Calculated properties

According to r²SCAN, monoclinic LiO8Ta3 (space group #15) has a band edge's slope at 300 K (valence edge at a fixed lattice) of 0.47 meV/K, a band edge's zero point shift (valence edge at a fixed lattice) of 306 meV and a band edge's shift at 300 K (valence edge at a fixed lattice) of 386 meV.

According to r²SCAN, tetragonal O6TiZr2 (space group #136) has a band edge's slope at 300 K (valence edge at a fixed lattice) of 0.19 meV/K, a band edge's zero point shift (valence edge at a fixed lattice) of 247 meV and a band edge's shift at 300 K (valence edge at a fixed lattice) of 272 meV.

At the r²SCAN level, 1T-S2Zr (space group #164) shows a band edge's slope at 300 K (conduction edge at a fixed lattice) of -0.07 meV/K, a band edge's zero point shift (conduction edge at a fixed lattice) of -55 meV and a band edge's shift at 300 K (conduction edge at a fixed lattice) of -59 meV.

At the r²SCAN level, α-BaCu2Se2 shows a band edge's slope at 300 K (conduction edge at a fixed lattice) of -0.02 meV/K, a band edge's zero point shift (conduction edge at a fixed lattice) of -17 meV and a band edge's shift at 300 K (conduction edge at a fixed lattice) of -18 meV.

At the r²SCAN level, 4H-CSi shows a band edge's slope at 300 K (valence edge at a fixed lattice) of 0.11 meV/K, a band edge's zero point shift (valence edge at a fixed lattice) of 111 meV and a band edge's shift at 300 K (valence edge at a fixed lattice) of 128 meV.

According to r²SCAN, tetragonal AsGa4Sb3 (space group #121) has a band edge's slope at 300 K (valence edge at a fixed lattice) of 0.12 meV/K, a band edge's zero point shift (valence edge at a fixed lattice) of 14 meV and a band edge's shift at 300 K (valence edge at a fixed lattice) of 40 meV.

At the r²SCAN level, monoclinic Al3N4Sc (space group #8) shows a band edge's slope at 300 K (valence edge at a fixed lattice) of 0.34 meV/K, a band edge's zero point shift (valence edge at a fixed lattice) of 267 meV and a band edge's shift at 300 K (valence edge at a fixed lattice) of 325 meV.

According to r²SCAN, tetragonal zircon BiO4V (space group #141) has a band edge's slope at 300 K (valence edge at a fixed lattice) of 0.31 meV/K, a band edge's zero point shift (valence edge at a fixed lattice) of 168 meV and a band edge's shift at 300 K (valence edge at a fixed lattice) of 222 meV.